Relaxed structures from a DFT study of interstitial Al at the C core of the 90° Shockley partial in SiC (F-43m)

They can include metastable forms and reference structures, such as a clean host or a free molecule. Learned potentials proposed many of the starting structures, and made any amorphous part.

The defect in the perfect supercell (AlC288Si288, charge +3), relaxed in r2SCAN:
577
Lattice="16.0065 -15.0911 0 16.0065 15.0911 0 0 0 12.3218" pbc="T T T"
Si 16.016 -15.078 -0.001
C 16.007 -13.2 0
Si 17.786 -12.572 0
C 12.449 -10.687 0
C 17.783 -10.688 0
Si 14.227 -10.057 0
Si 19.557 -10.062 -0.001
C 8.893 -8.173 0
C 14.227 -8.173 0
C 19.558 -8.175 0
Si 10.672 -7.544 0
Si 16.002 -7.545 0
C 10.671 -5.659 0
C 16.004 -5.66 0
Si 7.119 -5.03 0
Si 12.449 -5.032 0
Si 17.777 -5.03 0
C 7.115 -3.144 0
C 12.45 -3.145 0
C 17.783 -3.144 0
Si 3.566 -2.513 0
Si 8.895 -2.519 0
Si 14.227 -2.52 0
Si 19.555 -2.512 -0.001
C 3.557 -0.629 0
C 8.893 -0.63 0
C 14.229 -0.631 0
C 19.562 -0.628 0
C 30.239 -0.615 0
Si 5.337 -0.003 0
Si 10.671 -0.011 0
Si 16.007 -0.007 0
Si 21.336 0.005 -0.001
C 5.332 1.884 0
C 10.671 1.884 0
C 16.008 1.883 -0.001
C 21.341 1.888 0
C 26.677 1.892 0.001
Si 7.107 2.502 -0.001
Si 12.451 2.494 -0.001
Si 17.789 2.51 0
Si 23.118 2.522 0
Si 28.456 2.525 0
C 7.104 4.393 0
C 17.788 4.4 0
C 23.121 4.404 0
Si 19.571 5.029 0
Si 24.9 5.035 0
C 19.568 6.917 -0.001
Si 21.35 7.547 0
C 21.344 9.432 0
Si 17.805 10.066 -0.001
C 17.787 11.948 0
Si 15.119 -12.568 1.54
C 15.116 -10.687 1.54
C 20.448 -10.691 1.54
Si 11.56 -10.056 1.54
Si 16.893 -10.059 1.54
C 11.56 -8.173 1.54
C 16.893 -8.174 1.54
C 22.223 -8.176 1.54
Si 23.98 -7.555 1.54
Si 8.007 -7.544 1.54
Si 13.337 -7.544 1.54
Si 18.665 -7.545 1.54
C 8.004 -5.659 1.54
C 13.338 -5.659 1.54
C 18.669 -5.66 1.54
C 23.962 -5.66 1.541
Si 9.784 -5.032 1.54
Si 15.114 -5.032 1.54
Si 20.436 -5.026 1.54
Si 25.621 -4.912 1.541
C 4.448 -3.144 1.54
C 9.782 -3.145 1.54
C 15.117 -3.145 1.54
C 20.449 -3.143 1.54
C 25.774 -3.098 1.541
Si 6.23 -2.516 1.54
Si 11.561 -2.521 1.54
Si 16.892 -2.517 1.54
Si 22.216 -2.505 1.54
Si 27.566 -2.483 1.541
C 0.89 -0.626 1.54
C 6.225 -0.629 1.54
C 11.561 -0.631 1.54
C 16.896 -0.63 1.54
C 22.229 -0.625 1.54
C 27.566 -0.62 1.541
Si 2.673 0.003 1.54
Si 8.004 -0.008 1.54
Si 13.339 -0.011 1.54
Si 18.672 -0.001 1.54
Si 24.001 0.014 1.541
Si 29.35 0.017 1.541
C 2.667 1.887 1.54
C 8.002 1.885 1.54
C 13.34 1.884 1.54
C 18.675 1.886 1.54
C 24.008 1.892 1.541
C 29.345 1.892 1.54
Si 4.443 2.512 1.54
Si 9.779 2.495 1.54
Si 15.123 2.499 1.54
Si 20.453 2.517 1.541
Si 25.786 2.525 1.541
C 9.778 4.403 1.54
C 15.122 4.395 1.541
C 20.454 4.402 1.541
C 25.788 4.405 1.54
Si 6.212 5.02 1.54
Si 11.56 4.971 1.54
Si 16.909 5.021 1.541
Si 22.234 5.033 1.541
C 11.56 6.914 1.54
C 16.904 6.915 1.541
C 22.233 6.918 1.541
Si 13.504 7.429 1.541
Si 18.692 7.545 1.541
Al 11.56 8.804 1.541
C 13.341 9.434 1.541
C 18.678 9.432 1.54
Si 15.174 10.082 1.541
Si 20.464 10.063 1.541
C 15.114 11.951 1.541
Si 16.914 12.586 1.541
Si 16.016 -15.078 3.082
C 16.007 -13.2 3.081
Si 17.786 -12.572 3.081
C 12.449 -10.687 3.081
C 17.783 -10.688 3.081
Si 14.227 -10.057 3.081
Si 19.557 -10.062 3.081
C 8.893 -8.173 3.081
C 14.227 -8.173 3.081
C 19.558 -8.175 3.081
Si 10.672 -7.544 3.081
Si 16.002 -7.545 3.081
Si 21.325 -7.547 3.084
C 10.671 -5.659 3.081
C 16.004 -5.66 3.081
C 21.328 -5.66 3.084
Si 7.119 -5.03 3.081
Si 12.449 -5.032 3.081
Si 17.777 -5.03 3.081
Si 23.08 -5.018 3.098
C 7.115 -3.144 3.081
C 12.45 -3.145 3.081
C 17.783 -3.144 3.081
C 23.114 -3.139 3.083
C 28.463 -3.098 3.092
Si 3.566 -2.513 3.081
Si 8.895 -2.519 3.081
Si 14.227 -2.52 3.081
Si 19.555 -2.512 3.082
Si 24.874 -2.481 3.098
C 3.557 -0.629 3.081
C 8.893 -0.63 3.081
C 14.229 -0.631 3.081
C 19.562 -0.628 3.081
C 24.895 -0.615 3.084
C 30.239 -0.615 3.081
Si 5.337 -0.003 3.081
Si 10.671 -0.011 3.081
Si 16.007 -0.007 3.081
Si 21.336 0.005 3.082
Si 26.673 0.018 3.084
C 5.332 1.884 3.081
C 10.671 1.884 3.081
C 16.008 1.883 3.082
C 21.341 1.888 3.081
C 26.677 1.893 3.081
Si 7.107 2.502 3.082
Si 12.451 2.494 3.082
Si 17.789 2.51 3.081
Si 23.118 2.522 3.081
Si 28.456 2.525 3.081
C 7.104 4.393 3.081
C 12.452 4.403 3.083
C 17.788 4.4 3.081
C 23.121 4.404 3.081
Si 8.871 4.992 3.089
Si 14.247 4.992 3.092
Si 19.571 5.029 3.081
Si 24.9 5.035 3.081
C 8.852 6.895 3.092
C 14.259 6.895 3.108
C 19.568 6.917 3.082
Si 16.049 7.541 3.092
Si 21.35 7.547 3.081
C 10.669 9.434 3.083
C 16.007 9.43 3.083
C 21.344 9.432 3.081
Si 17.805 10.066 3.082
C 17.787 11.948 3.081
Si 14.257 12.61 3.089
Si 10.587 7.428 3.22
Si 12.533 10.18 3.22
Si 15.118 -12.569 4.622
C 15.116 -10.688 4.621
C 20.449 -10.691 4.621
Si 11.56 -10.056 4.621
Si 16.892 -10.059 4.621
C 11.56 -8.173 4.621
C 16.893 -8.174 4.621
C 22.218 -8.177 4.624
Si 23.975 -7.55 4.645
Si 8.007 -7.544 4.621
Si 13.337 -7.544 4.621
Si 18.665 -7.545 4.622
C 8.005 -5.659 4.621
C 13.338 -5.659 4.621
C 18.669 -5.66 4.622
C 24.006 -5.661 4.617
Si 9.784 -5.032 4.621
Si 15.114 -5.032 4.621
Si 20.436 -5.027 4.626
C 4.448 -3.144 4.621
C 9.782 -3.145 4.621
C 15.117 -3.145 4.621
C 20.448 -3.143 4.622
C 25.789 -3.139 4.617
Si 6.23 -2.516 4.621
Si 11.561 -2.52 4.621
Si 16.892 -2.517 4.621
Si 22.217 -2.505 4.626
Si 27.56 -2.48 4.645
C 0.891 -0.626 4.621
C 6.225 -0.63 4.621
C 11.561 -0.631 4.621
C 16.896 -0.63 4.621
C 22.229 -0.625 4.622
C 27.564 -0.615 4.624
Si 2.673 0.003 4.622
Si 8.003 -0.007 4.622
Si 13.339 -0.01 4.621
Si 18.672 -0.001 4.621
Si 24.001 0.014 4.626
Si 29.349 0.015 4.625
C 2.667 1.887 4.621
C 8.002 1.883 4.621
C 13.34 1.884 4.621
C 18.675 1.886 4.621
C 24.008 1.892 4.622
C 29.345 1.892 4.621
Si 4.444 2.513 4.622
Si 9.779 2.498 4.624
Si 15.123 2.5 4.624
Si 20.453 2.517 4.621
Si 25.786 2.525 4.622
C 9.78 4.395 4.623
C 15.124 4.393 4.628
C 20.454 4.402 4.621
C 25.788 4.405 4.621
Si 6.213 5.023 4.625
Si 11.562 4.991 4.638
Si 16.908 5.022 4.624
Si 22.234 5.033 4.621
C 16.907 6.914 4.628
C 22.233 6.918 4.621
Si 13.353 7.536 4.638
Si 18.691 7.545 4.624
C 18.678 9.432 4.622
Si 15.155 10.073 4.638
Si 20.463 10.063 4.621
C 15.123 11.952 4.623
Si 16.911 12.585 4.624
Si 25.758 -5.008 4.662
C 11.57 6.895 4.657
C 13.363 9.431 4.657
C 16.006 -13.203 6.161
Si 17.785 -12.574 6.162
C 12.448 -10.687 6.161
C 17.783 -10.689 6.161
Si 14.227 -10.057 6.161
Si 19.557 -10.062 6.162
C 8.893 -8.173 6.161
C 14.226 -8.174 6.161
C 19.557 -8.175 6.162
Si 10.672 -7.544 6.161
Si 16.002 -7.545 6.161
Si 21.325 -7.546 6.165
C 10.671 -5.659 6.161
C 16.004 -5.659 6.162
C 21.338 -5.659 6.161
Si 7.119 -5.03 6.161
Si 12.449 -5.032 6.161
Si 17.777 -5.03 6.162
Si 23.104 -5.023 6.168
C 7.115 -3.144 6.161
C 12.45 -3.145 6.161
C 17.783 -3.144 6.161
C 23.118 -3.142 6.161
C 28.457 -3.139 6.164
Si 3.566 -2.512 6.162
Si 8.895 -2.519 6.161
Si 14.227 -2.52 6.161
Si 19.555 -2.512 6.162
Si 24.887 -2.501 6.168
C 3.558 -0.628 6.161
C 8.893 -0.63 6.161
C 14.229 -0.631 6.161
C 19.562 -0.628 6.161
C 24.898 -0.625 6.161
C 30.235 -0.625 6.162
Si 0.005 0.007 6.162
Si 5.338 -0.002 6.162
Si 10.671 -0.01 6.162
Si 16.007 -0.007 6.162
Si 21.336 0.005 6.162
Si 26.673 0.017 6.166
C 5.335 1.886 6.161
C 10.672 1.883 6.162
C 16.009 1.882 6.163
C 21.341 1.888 6.161
C 26.676 1.893 6.162
Si 7.111 2.508 6.162
Si 12.452 2.497 6.165
Si 17.788 2.511 6.162
Si 23.118 2.522 6.162
Si 28.455 2.524 6.162
C 7.111 4.4 6.162
C 12.455 4.392 6.167
C 17.789 4.4 6.162
C 23.121 4.404 6.162
Si 8.884 5.019 6.166
Si 14.236 5.017 6.165
Si 19.57 5.029 6.162
Si 24.899 5.035 6.161
C 8.888 6.915 6.164
C 14.233 6.913 6.163
C 19.569 6.916 6.163
Si 10.659 7.54 6.188
Si 16.022 7.543 6.165
Si 21.35 7.547 6.162
C 10.674 9.43 6.16
C 16.018 9.431 6.167
C 21.345 9.432 6.161
Si 12.451 10.075 6.189
Si 17.803 10.065 6.165
C 17.789 11.948 6.162
Si 14.236 12.589 6.166
Si 15.117 -12.571 7.701
C 15.116 -10.688 7.701
C 20.45 -10.69 7.701
Si 11.559 -10.056 7.701
Si 16.892 -10.059 7.701
C 11.56 -8.173 7.701
C 16.892 -8.174 7.701
C 22.225 -8.175 7.701
Si 8.007 -7.544 7.702
Si 13.337 -7.544 7.701
Si 18.664 -7.545 7.701
Si 23.993 -7.547 7.702
C 8.004 -5.659 7.702
C 13.338 -5.659 7.701
C 18.671 -5.659 7.701
C 24.007 -5.659 7.702
Si 9.784 -5.032 7.701
Si 15.113 -5.032 7.701
Si 20.442 -5.027 7.701
Si 25.774 -5.02 7.702
C 4.449 -3.143 7.702
C 9.782 -3.145 7.701
C 15.116 -3.145 7.701
C 20.45 -3.143 7.702
C 25.787 -3.141 7.702
Si 6.23 -2.516 7.701
Si 11.561 -2.521 7.701
Si 16.892 -2.517 7.701
Si 22.22 -2.508 7.701
Si 27.563 -2.498 7.702
C 0.89 -0.627 7.702
C 6.226 -0.629 7.701
C 11.561 -0.631 7.701
C 16.896 -0.631 7.702
C 22.229 -0.626 7.702
C 27.565 -0.622 7.702
Si 2.672 0.003 7.702
Si 8.004 -0.005 7.701
Si 13.34 -0.011 7.701
Si 18.672 -0.001 7.702
Si 24.003 0.009 7.702
Si 29.346 0.011 7.702
C 2.667 1.887 7.701
C 8.003 1.885 7.701
C 13.342 1.88 7.701
C 18.675 1.886 7.702
C 24.009 1.889 7.702
C 29.345 1.89 7.702
Si 4.444 2.513 7.701
Si 9.78 2.504 7.701
Si 15.121 2.505 7.702
Si 20.453 2.517 7.702
Si 25.785 2.525 7.702
C 9.782 4.399 7.701
C 15.121 4.399 7.702
C 20.455 4.402 7.702
C 25.787 4.406 7.702
Si 6.216 5.026 7.701
Si 11.559 5.015 7.702
Si 16.904 5.025 7.702
Si 22.234 5.033 7.702
C 11.564 6.912 7.702
C 16.901 6.915 7.702
C 22.234 6.918 7.702
Si 13.345 7.542 7.702
Si 18.686 7.545 7.702
C 13.345 9.43 7.702
C 18.682 9.432 7.702
Si 15.132 10.068 7.702
Si 20.464 10.062 7.702
C 15.12 11.949 7.702
Si 16.905 12.583 7.702
C 16.006 -13.203 9.242
Si 17.785 -12.574 9.241
C 12.448 -10.687 9.242
C 17.783 -10.689 9.242
Si 14.226 -10.057 9.241
Si 19.557 -10.062 9.241
C 8.893 -8.173 9.242
C 14.226 -8.174 9.242
C 19.557 -8.175 9.241
Si 10.672 -7.544 9.242
Si 16.002 -7.545 9.242
Si 21.325 -7.546 9.237
C 10.671 -5.659 9.242
C 16.004 -5.659 9.241
C 21.338 -5.659 9.242
Si 7.119 -5.03 9.242
Si 12.449 -5.032 9.242
Si 17.777 -5.03 9.241
Si 23.104 -5.023 9.235
C 7.115 -3.144 9.242
C 12.45 -3.145 9.242
C 17.783 -3.144 9.241
C 23.118 -3.142 9.242
C 28.457 -3.139 9.239
Si 3.566 -2.512 9.241
Si 8.895 -2.519 9.242
Si 14.227 -2.52 9.242
Si 19.555 -2.512 9.241
Si 24.887 -2.502 9.235
C 3.558 -0.628 9.241
C 8.893 -0.63 9.241
C 14.229 -0.631 9.242
C 19.562 -0.628 9.241
C 24.898 -0.625 9.242
C 30.235 -0.625 9.241
Si 0.005 0.007 9.241
Si 5.338 -0.002 9.241
Si 10.671 -0.01 9.241
Si 16.007 -0.007 9.241
Si 21.336 0.005 9.241
Si 26.672 0.017 9.237
C 5.335 1.886 9.242
C 10.672 1.883 9.241
C 16.009 1.882 9.24
C 21.341 1.888 9.241
C 26.676 1.893 9.241
Si 7.111 2.508 9.24
Si 12.452 2.497 9.238
Si 17.788 2.511 9.241
Si 23.118 2.522 9.241
Si 28.455 2.524 9.241
C 7.111 4.4 9.241
C 12.455 4.392 9.236
C 17.788 4.4 9.241
C 23.121 4.404 9.241
Si 8.884 5.019 9.237
Si 14.236 5.017 9.238
Si 19.57 5.029 9.241
Si 24.899 5.035 9.242
C 8.888 6.915 9.239
C 14.233 6.914 9.24
C 19.569 6.917 9.24
Si 10.659 7.54 9.215
Si 16.022 7.543 9.238
Si 21.35 7.547 9.241
C 10.674 9.43 9.243
C 16.018 9.431 9.236
C 21.345 9.432 9.242
Si 12.451 10.075 9.215
Si 17.803 10.065 9.238
C 17.789 11.948 9.241
Si 14.236 12.589 9.237
Si 25.758 -5.008 10.742
C 11.57 6.895 10.746
C 13.363 9.431 10.747
Si 15.118 -12.569 10.781
C 15.116 -10.688 10.782
C 20.449 -10.691 10.781
Si 11.56 -10.056 10.782
Si 16.892 -10.059 10.781
C 11.56 -8.173 10.782
C 16.893 -8.174 10.782
C 22.218 -8.177 10.779
Si 23.975 -7.55 10.758
Si 8.007 -7.544 10.782
Si 13.337 -7.544 10.782
Si 18.665 -7.545 10.781
C 8.005 -5.659 10.782
C 13.338 -5.659 10.782
C 18.669 -5.66 10.781
C 24.006 -5.661 10.786
Si 9.784 -5.032 10.782
Si 15.114 -5.032 10.782
Si 20.436 -5.027 10.777
C 4.448 -3.144 10.782
C 9.782 -3.145 10.782
C 15.117 -3.145 10.782
C 20.448 -3.143 10.781
C 25.789 -3.139 10.786
Si 6.23 -2.516 10.782
Si 11.561 -2.52 10.782
Si 16.892 -2.517 10.782
Si 22.217 -2.505 10.777
Si 27.56 -2.48 10.758
C 0.891 -0.626 10.781
C 6.225 -0.63 10.782
C 11.561 -0.631 10.782
C 16.896 -0.63 10.782
C 22.229 -0.625 10.781
C 27.564 -0.615 10.779
Si 2.673 0.003 10.781
Si 8.003 -0.007 10.781
Si 13.339 -0.01 10.782
Si 18.672 -0.001 10.781
Si 24.001 0.014 10.777
Si 29.349 0.015 10.778
C 2.667 1.887 10.782
C 8.002 1.884 10.781
C 13.34 1.884 10.781
C 18.675 1.886 10.782
C 24.008 1.892 10.781
C 29.345 1.892 10.781
Si 4.444 2.513 10.781
Si 9.779 2.498 10.779
Si 15.123 2.5 10.779
Si 20.453 2.517 10.781
Si 25.786 2.525 10.781
C 9.78 4.396 10.78
C 15.124 4.393 10.775
C 20.454 4.402 10.782
C 25.788 4.405 10.782
Si 6.213 5.023 10.778
Si 11.562 4.991 10.764
Si 16.908 5.022 10.779
Si 22.234 5.033 10.782
C 16.907 6.914 10.775
C 22.233 6.918 10.782
Si 13.353 7.536 10.765
Si 18.691 7.545 10.779
C 18.678 9.432 10.781
Si 15.155 10.073 10.765
Si 20.463 10.063 10.782
C 15.123 11.952 10.78
Si 16.911 12.585 10.779
Si 10.587 7.428 12.184
Si 12.532 10.181 12.184
Si 21.325 -7.547 12.319
C 21.328 -5.66 12.319
Si 23.08 -5.018 12.305
C 23.114 -3.139 12.32
C 28.463 -3.098 12.311
Si 24.874 -2.481 12.305
C 24.895 -0.615 12.319
Si 26.673 0.018 12.319
C 12.452 4.403 12.319
Si 8.871 4.992 12.314
Si 14.247 4.992 12.312
C 8.852 6.896 12.311
C 14.259 6.896 12.295
Si 16.049 7.541 12.312
C 10.669 9.434 12.32
C 16.006 9.43 12.32
Si 14.257 12.61 12.314
